DFT results

According to r2SCAN meta-GGA, ordered Cs0.75Na0.25Te (#71) has a volume of 49.9 Å³/atom. According to r2SCAN meta-GGA, GaPtAg6 (P4/mmm) has a volume of 16.8 Å³/atom. At the DFT (PBEsol) level, SbAsP6 (#146) shows a volume of 20.6 Å³/atom. According to DFT (PBEsol), HgCdBeS3 (#156) has a volume of 21.3 Å³/atom. According to DFT (PBEsol), Y4CS3 (#139) has a volume of 19.4 Å³/atom. According to DFT-LDA, Pb2Li2S3 (#12) (remark: doubtful: it relaxed to a cell whose proportions differ from the given one's by over 8%) has a volume of 21.1 Å³/atom. According to DFT (PBEsol), Ga4MgSr (#191) has a volume of 21.1 Å³/atom. According to MACE-MPA-0 (machine-learned potential), V4WRu (Cmmm) has a volume of 14.1 Å³/atom. According to PBEsol+D3, ordered Mg0.5Hg0.5Se (#8) has a volume of 26.7 Å³/atom. At the DFT (PBEsol) level, PtSc6Se5 (#12) shows a volume of 19.8 Å³/atom. According to DFT (PBEsol), Cs3TeO4F (P-43m) has a volume of 25.6 Å³/atom. According to DFT (PBEsol), zinc-blende tin monocarbide has a volume of 15.9 Å³/atom.